Simulation summary

crystal  functional  remark  lg(k_rev/s⁻¹) at 300 °C, site-normalised, unit coverages
the reaction CHNH2* → CNH2* + H* on Si-terminated tetragonal MoSi2(112)  harmonic transition-state theory on rev-vdW-DF2  this method missed its lab check on barriers  3.7